DFT results

r2SCAN gives Rh<sub>2</sub>In<sub>2</sub>Sn (P-3m1) an ab-plane electron-phonon resistivity at 300 K of 9.809 μΩ cm, a phonon-limited resistivity along the c axis at 300 K of 15.17 μΩ cm, a total EPC strength λ of 0.263 and an electron mean free path (EMFP) at 300 K of 11.82 nm.
PBEsol gives BaAgAl<sub>3</sub> (I4mm) (using the BaAgGa<sub>3</sub> cell parameters) an ab-plane electron-phonon resistivity at 300 K of 23.31 μΩ cm, a phonon-limited resistivity along the c axis at 300 K of 30.98 μΩ cm, a total EPC strength λ of 0.498 and an electron mean free path (EMFP) at 300 K of 6.216 nm.
r2SCAN predicts that Nb<sub>2</sub>MoAl (P4<sub>2</sub>/mmc) (using the V<sub>2</sub>MoAl cell parameters) has an ab-plane electron-phonon resistivity at 300 K of 61.33 μΩ cm, a phonon-limited resistivity along the c axis at 300 K of 85.43 μΩ cm, a total EPC strength λ of 1.178 and an electron mean free path (EMFP) at 300 K of 1.774 nm.
r2SCAN predicts that LaLuS2 (P4/mmm) has an ab-plane electron-phonon resistivity at 300 K of 37.14 μΩ cm, a phonon-limited resistivity along the c axis at 300 K of 33.21 μΩ cm, a total EPC strength λ of 0.920 and an electron mean free path (EMFP) at 300 K of 3.178 nm.
r2SCAN gives MgV<sub>2</sub>Ga<sub>4</sub> (I4/mmm) an ab-plane electron-phonon resistivity at 300 K of 31.64 μΩ cm, a phonon-limited resistivity along the c axis at 300 K of 21.45 μΩ cm, a total EPC strength λ of 0.345 and an electron mean free path (EMFP) at 300 K of 6.646 nm.
r2SCAN gives RhCu2In (I-4m2) an ab-plane electron-phonon resistivity at 300 K of 9.850 μΩ cm, a phonon-limited resistivity along the c axis at 300 K of 5.070 μΩ cm, a total EPC strength λ of 0.238 and an electron mean free path (EMFP) at 300 K of 14.58 nm.
r2SCAN predicts that Mo<sub>4</sub>InC<sub>2</sub>As (P-6m2) (using the V<sub>4</sub>InC<sub>2</sub>As cell parameters) has an ab-plane electron-phonon resistivity at 300 K of 38.45 μΩ cm, a phonon-limited resistivity along the c axis at 300 K of 169.9 μΩ cm, a total EPC strength λ of 1.206 and an electron mean free path (EMFP) at 300 K of 1.984 nm.
PBEsol gives Ti2Ge (P-62m) an ab-plane electron-phonon resistivity at 300 K of 83.19 μΩ cm, a phonon-limited resistivity along the c axis at 300 K of 15.25 μΩ cm, a total EPC strength λ of 0.171 and an electron mean free path (EMFP) at 300 K of 7.187 nm.
r2SCAN gives TiCo2ZnGe2 (P-3m1) (on the lattice of ScCo2ZnGe2) an ab-plane electron-phonon resistivity at 300 K of 43.11 μΩ cm, a phonon-limited resistivity along the c axis at 300 K of 44.90 μΩ cm, a total EPC strength λ of 0.373 and an electron mean free path (EMFP) at 300 K of 4.025 nm.
PBEsol predicts that ZrNbSe<sub>4</sub> (I-4m2) (uniaxial ε_[001] = -1.5%, ε<sub>⊥</sub> = 0) has an ab-plane electron-phonon resistivity at 300 K of 105.8 μΩ cm, a phonon-limited resistivity along the c axis at 300 K of 171.7 μΩ cm, a total EPC strength λ of 0.842 and an electron mean free path (EMFP) at 300 K of 2.267 nm.
r2SCAN predicts that TiRuPdGa (I-4m2) has an ab-plane electron-phonon resistivity at 300 K of 159.0 μΩ cm, a phonon-limited resistivity along the c axis at 300 K of 9.066 μΩ cm, a total EPC strength λ of 0.318 and an electron mean free path (EMFP) at 300 K of 7.682 nm.
r2SCAN gives Ti<sub>2</sub>CdC MAX phase an ab-plane electron-phonon resistivity at 300 K of 11.73 μΩ cm, a phonon-limited resistivity along the c axis at 300 K of 63.37 μΩ cm, a total EPC strength λ of 0.233 and an electron mean free path (EMFP) at 300 K of 9.586 nm.
PBEsol predicts that Y2SiTe (I41/amd) (remark: doubtful) has an ab-plane electron-phonon resistivity at 300 K of 36.33 μΩ cm, a phonon-limited resistivity along the c axis at 300 K of 32.63 μΩ cm, a total EPC strength λ of 0.125 and an electron mean free path (EMFP) at 300 K of 17.24 nm.
r2SCAN predicts that IrCu (I4<sub>1</sub>/amd) has an ab-plane electron-phonon resistivity at 300 K of 17.09 μΩ cm, a phonon-limited resistivity along the c axis at 300 K of 23.79 μΩ cm, a total EPC strength λ of 0.353 and an electron mean free path (EMFP) at 300 K of 5.442 nm.
PBEsol gives BaY (P6<sub>3</sub>/mmc) an ab-plane electron-phonon resistivity at 300 K of 67.03 μΩ cm, a phonon-limited resistivity along the c axis at 300 K of 113.7 μΩ cm, a total EPC strength λ of 0.595 and an electron mean free path (EMFP) at 300 K of 2.282 nm.
r2SCAN gives Mg<sub>6</sub>In<sub>2</sub>N (P4/mmm) an ab-plane electron-phonon resistivity at 300 K of 11.82 μΩ cm, a phonon-limited resistivity along the c axis at 300 K of 16.20 μΩ cm, a total EPC strength λ of 0.337 and an electron mean free path (EMFP) at 300 K of 12.55 nm.
r2SCAN gives MgYZnGe<sub>2</sub> (P3m1) an ab-plane electron-phonon resistivity at 300 K of 18.11 μΩ cm, a phonon-limited resistivity along the c axis at 300 K of 19.00 μΩ cm, a total EPC strength λ of 0.362 and an electron mean free path (EMFP) at 300 K of 9.285 nm.
r2SCAN gives MgPd<sub>5</sub>P (P4/mmm) an ab-plane electron-phonon resistivity at 300 K of 12.74 μΩ cm, a phonon-limited resistivity along the c axis at 300 K of 8.718 μΩ cm, a total EPC strength λ of 0.172 and an electron mean free path (EMFP) at 300 K of 18.12 nm.
r2SCAN predicts that Sr<sub>2</sub>Ir<sub>2</sub>GaGe (P4mm) has an ab-plane electron-phonon resistivity at 300 K of 43.08 μΩ cm, a phonon-limited resistivity along the c axis at 300 K of 35.36 μΩ cm, a total EPC strength λ of 0.306 and an electron mean free path (EMFP) at 300 K of 5.901 nm.
PBEsol gives Ta<sub>2</sub>Zr<sub>2</sub>Ru (I4/mmm) (using the Ta<sub>2</sub>Nb<sub>2</sub>Ru cell parameters) an ab-plane electron-phonon resistivity at 300 K of 19.74 μΩ cm, a phonon-limited resistivity along the c axis at 300 K of 52.07 μΩ cm, a total EPC strength λ of 0.799 and an electron mean free path (EMFP) at 300 K of 3.337 nm.
r2SCAN gives SrMg2InSn (I4mm) an ab-plane electron-phonon resistivity at 300 K of 11.74 μΩ cm, a phonon-limited resistivity along the c axis at 300 K of 30.11 μΩ cm, a total EPC strength λ of 0.206 and an electron mean free path (EMFP) at 300 K of 19.05 nm.
PBEsol gives CaYB<sub>4</sub> (P6/mmm) (using the CaScB<sub>4</sub> cell parameters) an ab-plane electron-phonon resistivity at 300 K of 16.93 μΩ cm, a phonon-limited resistivity along the c axis at 300 K of 130.9 μΩ cm, a total EPC strength λ of 0.371 and an electron mean free path (EMFP) at 300 K of 9.248 nm.
PBEsol predicts that RuPt (P-3m1) (on the lattice of RuNi) has an ab-plane electron-phonon resistivity at 300 K of 9.576 μΩ cm, a phonon-limited resistivity along the c axis at 300 K of 12.47 μΩ cm, a total EPC strength λ of 0.580 and an electron mean free path (EMFP) at 300 K of 5.497 nm.
r2SCAN gives BaRu<sub>2</sub>GeP (I4mm) an ab-plane electron-phonon resistivity at 300 K of 24.61 μΩ cm, a phonon-limited resistivity along the c axis at 300 K of 20.26 μΩ cm, a total EPC strength λ of 0.260 and an electron mean free path (EMFP) at 300 K of 9.348 nm.